With r2SCAN meta-GGA, we obtain for LaGdCu$_{4}$ (space group P6/mmm, hexagonal) a volume of 19.5 Å³/atom.

With r2SCAN meta-GGA, we obtain for MoRuAs$_{2}$ (space group P2$_{1}$/m, monoclinic) an energy of formation of -0.24 eV/atom.

With r2SCAN meta-GGA, we obtain for Ni$_{3}$Pd$_{2}$Sb$_{6}$ (space group P-3m1, trigonal) a density of 8.69 g/cm³, a cohesive energy of 3.68 eV/atom and a states at Fermi level of 0.424 per eV per atom.

Calculations on SiC: 4H-SiC with 1 B, 2 C and 1 O added, and 1 Si removed, in charge state −1, structure 1d3525 with PBEsol yield an energy from the start of -0.35 eV.

Calculations on Li$_{6}$Sr$_{3}$Ta$_{2}$O$_{11}$ (space group Pmma, orthorhombic) with r2SCAN meta-GGA yield an energy of formation of -2.81 eV/atom.

With r2SCAN meta-GGA, we obtain for Cu$_{2}$ZnGa (space group P4/nmm, tetragonal) a density of 8.47 g/cm³, an energy above competing phases of 70 meV/atom, a cohesive energy of 3.07 eV/atom and a states at Fermi level of 0.25 per eV per atom.

With r2SCAN meta-GGA, we obtain for a (001) slab of Ba$_{2}$Sc$_{3}$Rh$_{9}$ (space group P4/mmm, tetragonal) a surface energy of 0.65 J/m2.

With r2SCAN meta-GGA, we obtain for H at an interstitial site in Y$_{5}$Ni$_{2}$Sn (space group I4/mcm, tetragonal) a binding energy of one added H atom of 1.18 eV, a volume that one added H atom takes up of -0.3 Å³ and a change of the cell's net moment with one H atom added of -0.73 μB.

Calculations on cubic Laves phase LaPt$_{2}$ with DFT (PBE) yield a density of 14.45 g/cm³, an energy above competing phases of 2 meV/atom, a cohesive energy of 6.17 eV/atom and a states at Fermi level of 0.31 per eV per atom.

Calculations on La$_{2}$Ti$_{2}$Ge$_{2}$H$_{3}$ (space group I4/mmm, tetragonal) with r2SCAN+rVV10 yield an energy of formation of -0.83 eV/atom.

With PBEsol, we obtain for Si: silicon with 1 C and 2 Si added, structure b6f20c an energy from the start of 0.99 eV.

With r2SCAN meta-GGA, we obtain for NaInP$_{2}$O$_{7}$ (space group P2$_{1}$/c, monoclinic) a density of 3.70 g/cm³, an energy above competing phases of -24 meV/atom and a cohesive energy of 5.10 eV/atom.